compound; symmetry; system; functional; remark; result
ScRhCuSi2; I-4m2; (100) slab, 7.7 Å thick film; HISS; -; density of states within about 0.2 eV of the Fermi energy 0.431 states/eV per atom
V7Rh; I4/mmm; Zr substituting for V (next to 1 Rh and 13 V), 1 in 28; hybrid DFT (HSE06); -; density of states within about 0.4 eV of the Fermi energy 0.766 states/eV per atom
Mg3RhPd2Ga3; P-62m; neutral Rh-on-Ga antisite defect (Rh_Ga), 27-atom simulation cell, with respect to the elemental phases; MS0; doubtful: it includes the strain energy of another functional's geometry; ΔEf 0.95 eV
Sr2ScBiO6; R-3; -; SevenNet-0 (machine-learned potential); -; volume per atom 14.4 Å^3/atom
BeZn3SeS3; R3m; -; hybrid DFT (HSE06); -; "G_Hill 38.90 GPa; modulus of elasticity (Hill average) 99.77 GPa; alloy formation enthalpy from the P-43m parent compounds BeZn3Se4 and BeZn3S4 8.489 meV per atom; Poisson's ratio (Hill) 0.282; longitudinal sound speed in the polycrystalline material 5.579 km/s; isotropic aggregate VS 3.073 km/s"
NbVMn2; P4/mmm; -; DFT (r2SCAN); -; "a-axis lattice constant 2.957 Å; lattice parameter c 5.924 Å"
Mg2SeI2; -; Te incorporated on the Se sublattice (Te_Se) in a sheet, on 1 of 9 sublattice sites; r2SCAN+D3(BJ)-ATM; -; EA 3.25 eV
LaRu2GeSi; I4mm; (100) surface, 6.3 Å film; DFT-PBEsol; -; density of states within about 0.2 eV of the Fermi energy 0.693 states/eV per atom